Calculated properties

Ca2PtZn (Amm2) was studied in r²SCAN, from the Fermi surface, where its mean plasma frequency equals 4.28 eV. tetragonal Na₂Ca₂Ta₃O₁₀ (I4/mmm, #139) was studied in r²SCAN, from the Fermi surface, where its mean plasma frequency equals 2.54 eV. Within r²SCAN, from the Fermi surface, orthorhombic Ti₂Ge₃ (Cmce, #64) is found to have a mean plasma frequency of 2.43 eV. Within r²SCAN, from the Fermi surface, kappa-Hf₉Mo₄Fe is found to have a mean plasma frequency of 2.07 eV.